Calculations on Sr2Cu3Ga5 (Ibam, No. 72) with r²SCAN yield a computed band gap of 0.00 eV. Calculations on Mg3InBi (P-1) with r2SCAN+rVV10 yield a computed band gap of 0.00 eV. Calculations on YPd5P (P4/mmm, No. 123) with r²SCAN yield a computed band gap of 0.00 eV. Calculations on half-Heusler TiIrAs with HSE yield a computed band gap of 1.55 eV. Calculations on Pd2ZrSi (Cmcm, No. 63) with r²SCAN yield a computed band gap of 0.00 eV. With r2SCAN+U, we obtain for Mn3Cr3O8 (C2/m, No. 12) a computed band gap of 0.98 eV. With HSE, we obtain for Ti2S3 (Cc, No. 9) a computed band gap of 0.00 eV. Calculations on InPuCl5 (C2/c, No. 15) with HSE yield a computed band gap of 1.36 eV. Calculations on K8ZnTl10 (P4/nnc, No. 126) with HSE yield a computed band gap of 0.30 eV. Calculations on Y4PTe3 (I4/mmm, No. 139) with r2SCAN+rVV10 yield a computed band gap of 0.00 eV. Calculations on Rb3(O2)F5 (Cc, No. 9) with HSE yield a computed band gap of 2.91 eV. With HSE, we obtain for Tl4RhSbCl12 (P4/mmm, No. 123) a computed band gap of 1.47 eV. Calculations on CaMgHgCl6 (P-31c) with r2SCAN+rVV10 yield a computed band gap of 3.50 eV. Calculations on Sm2Zr2O7 (Fd-3m, No. 227) with HSE (remark: 4f levels left out) yield a computed band gap of 4.83 eV. Calculations on BaGa4O7 (P6_3/m, No. 176) with GW (G₀W₀@r2SCAN) yield a computed band gap of 5.62 eV. With HSE, we obtain for CuScTe2 (C2/m, No. 12) a computed band gap of 0.73 eV.